Calculated properties

interstitial H near the interface of amorphous Al2O3 on monolayer MoS2 (0.1 Å into the monolayer MoS2 from interface 2, bonded to 1 O at charge +1, bonded to 1 Al at charge -1) was studied in HISS (remark: one site in one model; one charge is only metastable; includes a wider rearrangement of the stack; its depth differs with its charge; the same calculation in HSE06 missed its lab check), where its Et − EV (+1/-1, ML MoS2) equals 3.83 eV.